Simulation summary

| Crystal | Symmetry | Method | Result |
|---|---|---|---|
| orthorhombic Ga3IrNb12 | Pmmm | r2SCAN | interband contribution to ε_2 at 3 eV 19; interband contribution to ε_2 at 5 eV 11 |
| monoclinic NiBaGe | C2/m | r2SCAN | interband contribution to ε_2 at 3 eV 7.9; interband contribution to ε_2 at 5 eV 6.0 |
| YB6 | Pm-3m | r2SCAN | interband contribution to ε_2 at 3 eV 6.1; interband contribution to ε_2 at 5 eV 7.7 |
| orthorhombic Ga3Au4Ag2 | Cmce | r2SCAN | interband contribution to ε_2 at 0.5 eV 137; interband contribution to ε_2 at 0.75 eV 80; interband contribution to ε_2 at 1 eV 49; interband contribution to ε_2 at 1.25 eV 33; interband contribution to ε_2 at 1.5 eV 25; interband contribution to ε_2 at 2 eV 16 |
| hexagonal Fe8ZrYB2 | P6/mmm | r2SCAN | interband contribution to ε_2 at 3 eV 15; interband contribution to ε_2 at 5 eV 6.7 |
| tetragonal Mo8Ti | I4/mmm | r2SCAN | interband contribution to ε_2 at 0.5 eV 61; interband contribution to ε_2 at 0.75 eV 45; interband contribution to ε_2 at 1 eV 44; interband contribution to ε_2 at 1.25 eV 38; interband contribution to ε_2 at 1.5 eV 34; interband contribution to ε_2 at 2 eV 27 |
| monoclinic Al3W2V4C3 | C2/c | r2SCAN | interband contribution to ε_2 at 3 eV 18; interband contribution to ε_2 at 5 eV 13 |
| orthorhombic Cu6Pd6Sr | Immm | r2SCAN | interband contribution to ε_2 at 3 eV 13; interband contribution to ε_2 at 5 eV 4.9 |
| tetragonal Ga2Rh2Mg | P4/mbm | r2SCAN | interband contribution to ε_2 at 3 eV 6.6; interband contribution to ε_2 at 5 eV 7.6 |
| cubic IrRhCr4 | F-43m | r2SCAN | interband contribution to ε_2 at 0.5 eV 156; interband contribution to ε_2 at 0.75 eV 135; interband contribution to ε_2 at 1 eV 50; interband contribution to ε_2 at 1.25 eV 37; interband contribution to ε_2 at 1.5 eV 40; interband contribution to ε_2 at 2 eV 48 |
| tetragonal ZnRh2Ta | I4/mmm | r2SCAN | interband contribution to ε_2 at 3 eV 21; interband contribution to ε_2 at 5 eV 12 |
| orthorhombic Zn3Pd5 | Pbam | r2SCAN | interband contribution to ε_2 at 3 eV 9.9; interband contribution to ε_2 at 5 eV 4.8 |
| Ca2Pd3AuSi4 | P-4m2 | r2SCAN | interband contribution to ε_2 at 0.5 eV 52; interband contribution to ε_2 at 0.75 eV 33; interband contribution to ε_2 at 1 eV 23; interband contribution to ε_2 at 1.25 eV 20; interband contribution to ε_2 at 1.5 eV 17; interband contribution to ε_2 at 2 eV 11 |
| ScIr2Si2 | P4/nmm | r2SCAN | interband contribution to ε_2 at 0.5 eV 52; interband contribution to ε_2 at 0.75 eV 35; interband contribution to ε_2 at 1 eV 40; interband contribution to ε_2 at 1.25 eV 26; interband contribution to ε_2 at 1.5 eV 19; interband contribution to ε_2 at 2 eV 16 |
| trigonal PdRh2 | P-3m1 | r2SCAN | interband contribution to ε_2 at 3 eV 15; interband contribution to ε_2 at 5 eV 3.8 |
| CoNiCu | P3m1 | r2SCAN | interband contribution to ε_2 at 3 eV 13; interband contribution to ε_2 at 5 eV 4.4 |
| tetragonal GaIn2Sr | P4/nmm | r2SCAN | interband contribution to ε_2 at 3 eV 15; interband contribution to ε_2 at 5 eV 3.8 |
| orthorhombic Ga7Pd5Ca | Imm2 | r2SCAN | interband contribution to ε_2 at 3 eV 11; interband contribution to ε_2 at 5 eV 7.3 |
| Sr2NiAl4Ge2 | I4/mmm | r2SCAN | interband contribution to ε_2 at 3 eV 19; interband contribution to ε_2 at 5 eV 7.5 |
| orthorhombic Sn4IrLa2 | Amm2 | r2SCAN | interband contribution to ε_2 at 3 eV 14; interband contribution to ε_2 at 5 eV 8.5 |
| TaFeCoSn | F-43m | r2SCAN | interband contribution to ε_2 at 0.5 eV 8.7; interband contribution to ε_2 at 0.75 eV 15; interband contribution to ε_2 at 1 eV 13; interband contribution to ε_2 at 1.25 eV 11; interband contribution to ε_2 at 1.5 eV 10; interband contribution to ε_2 at 2 eV 32 |
| Ni3Cu3Al2 | Pmmm | r2SCAN | interband contribution to ε_2 at 0.5 eV 100; interband contribution to ε_2 at 0.75 eV 66; interband contribution to ε_2 at 1 eV 43; interband contribution to ε_2 at 1.25 eV 34; interband contribution to ε_2 at 1.5 eV 26; interband contribution to ε_2 at 2 eV 15 |
| tetragonal Mg3La5 | P4/mmm | r2SCAN | interband contribution to ε_2 at 3 eV 9.1; interband contribution to ε_2 at 5 eV 3.4 |
| hexagonal IrRu3 | P6_3/mmc | r2SCAN | interband contribution to ε_2 at 3 eV 32; interband contribution to ε_2 at 5 eV 8.8 |